Q: What does r2SCAN meta-GGA give for SmCuP$_{2}$ (space group I4/mmm, tetragonal)?
A: The density is 6.51 g/cm³, the energy above competing phases is 37 meV/atom and the states at Fermi level is 0.19 per eV per atom.

Q: What does r2SCAN meta-GGA give for CsLiZn$_{3}$O$_{4}$ (space group Cm, monoclinic)?
A: The density is 5.61 g/cm³, the energy above competing phases is 29 meV/atom and the cohesive energy is 3.63 eV/atom.

Task: estimate the DFT (PBEsol) result for the Zr$_{2}$S$_{3}$(131) surface (space group C2/m, monoclinic).
Answer: surface energy 0.65 J/m2

Measurements on InP (F-43m) find a formation enthalpy of -88.7 kJ/mol (298 K).
Q: What does r2SCAN meta-GGA give for rock salt indium monophosphide (space group Fm-3m, cubic)?
A: The formation energy is -0.10 eV/atom.

Q: What does r2SCAN meta-GGA give for ZrMoO$_{5}$ (space group C2/c, monoclinic)?
A: The calculated band gap is 2.49 eV.

Task: estimate the r2SCAN meta-GGA result for NaSr2AlP3 (space group C2/m).
Answer: formation energy -1.07 eV/atom

Q: What does r2SCAN meta-GGA give for the (10-12) surface of YHf2N3 (space group P-3m1)?
A: The work function is 1.77 eV.

Task: estimate the r2SCAN+rVV10 result for CsAl3(Se2O5)3(SeO3)2 (space group P-62c).
Answer: shear modulus 27 GPa and Young's modulus 68 GPa

In the lab, Na2TeO4 (phase not stated) shows a formation enthalpy of -1270.7 kJ/mol (298 K).
Task: estimate the r2SCAN meta-GGA result for Na2TeO4 (space group Pbcn).
Answer: formation energy -1.55 eV/atom

Task: estimate the r2SCAN meta-GGA result for Y$_{3}$ZnIn$_{2}$ (space group P-3m1, trigonal).
Answer: shear modulus 32 GPa and Young's modulus 82 GPa

Task: estimate the r2SCAN meta-GGA result for SnIrTe (space group P2$_{1}$/c, monoclinic).
Answer: volume 22.8 Å³/atom

Q: What does r2SCAN+U give for Na$_{3}$Cu$_{2}$FeO$_{6}$ (space group C2/m, monoclinic)?
A: The shear modulus is 80 GPa and the Young's modulus is 198 GPa.